## interstitial O at the Σ3 (111)[1-10] symmetric tilt grain boundary in CsCl-type RuAl, 1.62 solute atoms per nm²
DFT (PBEsol) results
remark: not checked against measurements
most-stable-site segregation energy, bulk RuAl same-site reference, negative when bound: -0.88 eV